Calculated properties

Within DFT-r2SCAN, cubic Hf₂RuCu (Fm-3m) (under uniaxial strain of +0.8% in the [110] direction) is found to have a V/N of 17 Å³/atom. monoclinic strontium molybdate (C2/c) was studied in DFT-HSE06, where its calculated bandgap equals 4.3 eV. cubic AgNiP (F-43m) was studied in DFT-HSE06, where its calculated bandgap equals 0.0 eV. Within DFT-HSE06, La2Co2PbSi (P4mm) is found to have a calculated bandgap of 0.0 eV. orthorhombic Pb₃MgSeTe₃ (Amm2) was studied in r2SCAN+SOC (remark: doubtful: the gap is so narrow that the bands may be crossed or inverted), where its calculated minimum direct energy gap equals 0.216 eV. monoclinic BaSr₂Zn₃O₆ (C2) (at 4.5 gigapascals) was studied in DFT-PBEsol, where its V/N equals 15 Å³/atom. Within DFT-PBEsol, Pb2CdSSe2 (Imm2) (remark: doubtful: the gap is so narrow that the bands may be inverted) is found to have a hole effective mass (harmonic mean over directions) of 0.238 m_e. Within DFT-PBEsol, tetragonal AcAgOS (P4/nmm) is found to have an elastic-constant Debye temperature TD of 268.3 K.